Crystal & Functional & Remark & Result \\
\hline
amorphous Sb0.17Se0.83 & r2SCAN+rVV10 & this method failed its lab check; its conductivities tend to be low & κAF(100 K) 0.115 W/m·K; κAF(150 K) 0.120 W/m·K; κAF(200 K) 0.123 W/m·K; κAF(250 K) 0.124 W/m·K; κAF(400 K) 0.125 W/m·K; κAF(500 K) 0.125 W/m·K \\
amorphous Sb0.26Te0.74 & r2SCAN+rVV10 & a learned potential made the glass; this method failed its lab check; its conductivities tend to be low & κAF(100 K) 0.151 W/m·K; κAF(150 K) 0.157 W/m·K; κAF(200 K) 0.159 W/m·K; κAF(250 K) 0.160 W/m·K; κAF(400 K) 0.162 W/m·K; κAF(500 K) 0.162 W/m·K \\
amorphous Sb0.38S0.62 & r2SCAN+rVV10 & this method failed its lab check; its conductivities tend to be low & κAF(600 K) 0.196 W/m·K \\